Calculated properties

At the r2SCAN + one-dimensional multiphonon theory with HSE06 coupling level, Sn on Ga's site next to a vacancy of In in InGaZnO4 in P2/m (with its cations ordered, on the In site with 6 O neighbours at a mean 2.19 Å, net spin 1 μB at charge -1 and 0 μB at charge -2) (remark: the same atoms are lower as another defect; such values missed their lab check badly, and real capture can be far faster) shows a direct NMP electron capture cross section, 300 K, charge state -1 of 3.9e-21 cm².

At the HISS + one-dimensional multiphonon theory with HSE06 coupling level, a native O interstitial (O_{i}) in A-lanthana (net spin 0 μB at charge 0 and 1 μB at charge -1, in a metastable form at charge -1) (remark: one charge is never the lowest (negative U); from an extrapolated curve; such values missed their lab check badly, and real capture can be far faster) shows a direct NMP electron capture cross section, 300 K, charge state 0 of 2e-16 cm².